Simulation summary

formula, space group, case, theory, remark, "change in relaxed ideal work of fracture per Ta atom (energy at the new surface minus that in the bulk, negative if embrittling) [eV]", "change in relaxed work of separation ΔW_sep/W_sep,0 relative to the pure crystal [%]"
Ru, P63/mmc, "cleavage through a sheet of Ta on Ru sites in the (0001) plane, 15.79 Ta per nm² or 1 per primitive cell of the plane, neutral cell, cut between atomic planes 2.13 Å apart", RPBE on rescaled r2SCAN geometries, the same calculation in r2SCAN missed its lab check; may be of another magnetic state, 0.08, 4.1